Simulation summary

* In2Os2O7 (Fd-3m): DFT-r2SCAN D(E) averaged from about 0.4 eV below to about 0.4 eV above E_F 0.255 states/eV per atom, spin polarisation in the vicinity of the Fermi level -95.73 %, maximum local spin moment 1.623 μB
* HfWO4 (Pc), [001]–[010] shear strain: +3.6%: DFT-PBE D(E) averaged from about 0.4 eV below to about 0.4 eV above E_F 0.338 states/eV per atom
* Cu3PS4 (P21): DFT (LDA) D(E) averaged from about 0.4 eV below to about 0.4 eV above E_F 0.465 states/eV per atom
* TeSeMoO9 (Amm2): DFT-PBE (remark: doubtful) D(E) averaged from about 0.4 eV below to about 0.4 eV above E_F 0.281 states/eV per atom
* CaCdFe4O8 (R3m), in the unit cell of CaZnFe4O8: DFT-PBE D(E) averaged from about 0.4 eV below to about 0.4 eV above E_F 0.514 states/eV per atom, spin polarisation in the vicinity of the Fermi level -23.70 %, maximum local spin moment 3.431 μB
* Sb3B5As8 (Pm): DFT-PBEsol (remark: doubtful: the average over energy may be far from the value at the Fermi level itself, and can even change the other way) D(E) averaged from about 0.4 eV below to about 0.4 eV above E_F 0.188 states/eV per atom
* CrPt2B3 (Amm2), in the unit cell of CrNi2B3: SCAN D(E) averaged from about 0.4 eV below to about 0.4 eV above E_F 0.385 states/eV per atom
* hexagonal Nb5Si3: PW91 D(E) averaged from about 0.4 eV below to about 0.4 eV above E_F 0.707 states/eV per atom
* WRuIr2O8 (Cmmm), (100) in-plane biaxial strain of -3%: DFT (LDA) D(E) averaged from about 0.4 eV below to about 0.4 eV above E_F 0.412 states/eV per atom
* RbNi4In6 (P-6m2): DFT-r2SCAN D(E) averaged from about 0.4 eV below to about 0.4 eV above E_F 0.477 states/eV per atom
* Sr3CrN3 (P63/m), +3% [0001] uniaxial strain: DFT (LDA) D(E) averaged from about 0.4 eV below to about 0.4 eV above E_F 0.316 states/eV per atom
* Al3InN2As2 (P3m1), P3m1 atomic arrangement with 28% mixed pairs: revPBE+D3(BJ) D(E) averaged from about 0.4 eV below to about 0.4 eV above E_F 0.137 states/eV per atom
* Ti2WMoTe8 (P-6m2): rev-vdW-DF2 D(E) averaged from about 0.4 eV below to about 0.4 eV above E_F 0.422 states/eV per atom
* LiAuSb (P4222): LDA (VWN) D(E) averaged from about 0.4 eV below to about 0.4 eV above E_F 0.407 states/eV per atom
* ZrCo6Ge6 (P6/mmm): DFT-PBEsol D(E) averaged from about 0.4 eV below to about 0.4 eV above E_F 0.764 states/eV per atom
* HfZrN2 (P4/nmm), (110) in-plane biaxial strain of -3.6%: DFT-PBE D(E) averaged from about 0.4 eV below to about 0.4 eV above E_F 0.281 states/eV per atom